{"formula": "zirconium dioxide (ZrO2)", "sg": "C2/m", "xc": "optB88-vdW", "electron band mass [m₀]": 2.17}
{"formula": "InScNP", "sg": "P3m1", "case": "+0.75% biaxial strain in the (0001) plane", "xc": "GGA-PBE", "perpendicular strain ε_⊥ along the (0001) normal [%]": -0.624}
{"formula": "HgGaO2", "sg": "Cmmm", "xc": "WC", "remark": "doubtful: it includes the strain energy of another functional's geometry", "formation energy from the elements [eV/atom]": -1.09}
{"formula": "Cu2CdGeTe4", "sg": "I-4", "xc": "PBEsol0", "computed bandgap energy [eV]": 0.95}